DFT results

When a (120) slab of wurtzite-stannite Cu2MgSiS4 (top layer CuS, then Mg, S and S, from the bulk band edges) is calculated with r²SCAN, the electron affinity χ is 2.84 eV.

We ran r2SCAN+rVV10 with HSE06 band edges on a vacancy on the selenium sublattice (VSe) in orthorhombic Ag2SnTe2Se (space group No. 36) (at the chemical potential limit most favorable to the defect) and found that its charge-state 0 formation energy (EF at the VB maximum) is 1.82 eV, its charge-state -1 formation energy (EF at the VB maximum) is 1.93 eV and its charge-state -2 formation energy (EF at the VB maximum) is 2.15 eV.